First-principles data

Task: estimate the PET-OMAD-S (machine-learned potential) result for Ca3Sc2O6 (calcium scandium oxide) (No. 139) (at 6 GPa).
Answer: average volume per atom 13 Å³/atom